{"formula": "La2NiRh", "sg": "P21/m", "xc": "r2SCAN", "ρλ figure of merit along the worst transport axis [×10⁻¹⁶ Ω m²]": 22.8}
{"formula": "Y2Pt3GaGe4", "sg": "P-4m2", "xc": "r2SCAN", "ρλ figure of merit along the worst transport axis [×10⁻¹⁶ Ω m²]": 66.6}
{"formula": "Mg2Ga4Ge", "sg": "I4/mmm", "xc": "r2SCAN", "ρλ figure of merit along the worst transport axis [×10⁻¹⁶ Ω m²]": 42.4}
{"formula": "Sn₆PTe₃Se₂", "sg": "C2/m", "xc": "r²SCAN+rVV10", "ρλ figure of merit along the worst transport axis [×10⁻¹⁶ Ω m²]": 29.1}
{"formula": "Co₂Fe₂Y", "sg": "I4/mmm", "xc": "r2SCAN", "ρλ figure of merit along the worst transport axis [×10⁻¹⁶ Ω m²]": 14.3, "transport spin polarization P_t [%]": 42}
{"formula": "Ag2SbTe", "sg": "Amm2", "xc": "r2SCAN", "ρλ figure of merit along the worst transport axis [×10⁻¹⁶ Ω m²]": 37.8}
{"formula": "TiRuP", "sg": "Pnma", "xc": "r2SCAN", "ρλ figure of merit along the worst transport axis [×10⁻¹⁶ Ω m²]": 20.7}
{"formula": "Pt₁₂VY₃", "sg": "P4/mmm", "xc": "r2SCAN", "ρλ figure of merit along the worst transport axis [×10⁻¹⁶ Ω m²]": 29.5, "transport spin polarization P_t [%]": -5}
{"formula": "Al₃CoW₉C₃", "sg": "P6₃/mmc", "xc": "r2SCAN", "ρλ figure of merit along the worst transport axis [×10⁻¹⁶ Ω m²]": 21.0}
{"formula": "ZrPu₂Li₃S₆", "sg": "C2/m", "xc": "r2SCAN", "ρλ figure of merit along the worst transport axis [×10⁻¹⁶ Ω m²]": 277, "transport spin polarization P_t [%]": 100}
{"formula": "Sc3Hf4NbN8", "sg": "R-3m", "xc": "r2SCAN", "ρλ figure of merit along the worst transport axis [×10⁻¹⁶ Ω m²]": 13.6}
{"formula": "IrY₃I₃", "sg": "P2₁/m", "xc": "r²SCAN+rVV10", "ρλ figure of merit along the worst transport axis [×10⁻¹⁶ Ω m²]": 624}
{"formula": "In₂Ag₃MgY₃", "sg": "Amm2", "xc": "r2SCAN", "ρλ figure of merit along the worst transport axis [×10⁻¹⁶ Ω m²]": 29.3}
{"formula": "MnAu4", "sg": "I4/mmm", "xc": "r2SCAN", "ρλ figure of merit along the worst transport axis [×10⁻¹⁶ Ω m²]": 13.6}
{"formula": "W₃V₃B₄", "sg": "Amm2", "xc": "r2SCAN", "ρλ figure of merit along the worst transport axis [×10⁻¹⁶ Ω m²]": 14.4}
{"formula": "CoMg₂La₃", "sg": "Cmmm", "xc": "r2SCAN", "ρλ figure of merit along the worst transport axis [×10⁻¹⁶ Ω m²]": 23.9}